Calculated properties

amorphous HfO₂ film surface with an areal OH density of 6.7/nm², reaction O-H* + HfCpCl3 → O-Hf(C5H5)Cl2* + HCl (HfCpCl3 = trichloro(cyclopentadienyl)hafnium) at a full inhibitor layer of aniline (bound by aniline + OH* → C6H6N* + H2O; 4.2 per nm²), supercell area of 1.19 nm² | rev-vdW-DF2//r²SCAN+rVV10 (remark: not checked against measurements; a higher saddle may lie on the way; from a constrained structure, not a true saddle; one patch of a glass that a learned potential made; the products lie above the transition state) | transition-state energy relative to the separated reactants: 2.13 eV | shift of the transition-state energy by the inhibitor, inhibited less uninhibited surface, each at its best site: 3.08 eV
bare TiN(100), MoCl5 adsorbed on a full inhibitor layer of benzenethiol (bound by PhSH → C6H5S* + ½ H2; 2.8 per nm²), 1.78 nm² cell | r²SCAN+rVV10 | nearest-neighbour distance from the molecule's Mo to inhibitor S: 2.50 Å | height of the precursor Mo atom above the topmost heavy atom of the undisturbed layer: -1.8 Å | adsorbate net charge from Bader analysis: -1.25 e
F-terminated amorphous SiO₂ (4.1 F nm⁻²), bis(cyclopentadienyl)ruthenium adsorbed, supercell area of 1.45 nm² | transition-state theory on rev-vdW-DF2//r²SCAN+rVV10 (remark: not checked against measurements; one patch of a glass that a learned potential made; the slab has a lower form) | Arrhenius desorption activation energy of the intact molecule at 250 °C: 0.42 eV | log10 of the molecular desorption rate constant in s⁻¹ at 150 °C: 11.1 | log10 of the molecular desorption rate constant in s⁻¹ at 250 °C: 12.1 | log10 of the molecular desorption rate constant in s⁻¹ at 350 °C: 12.7 | log10 of the molecular desorption rate constant in s⁻¹ at 450 °C: 13.2
bare W(110), reaction Hf(NMe2)4 → C8H23HfN4* + H* (by C-H scission; Hf(NMe2)4 = tetrakis(dimethylamido)hafnium) at a full inhibitor layer of aniline (bound by aniline → C6H6N* + ½ H2; 2.7 per nm²), 1.48 nm² cell, gas at 10 Pa | transition-state theory on optB88-vdW//r²SCAN+rVV10 (remark: not checked against measurements; an unconfirmed saddle; assumes that the H is carried off; the inhibitors move aside, over an unknown barrier; with estimated vibrations) | base-10 logarithm of the per-site net rate in s⁻¹ at 150 °C, assuming no competing reactions: -7.0 | base-10 logarithm of the per-site net rate in s⁻¹ at 250 °C, assuming no competing reactions: -7.0 | base-10 logarithm of the per-site net rate in s⁻¹ at 350 °C, assuming no competing reactions: -6.9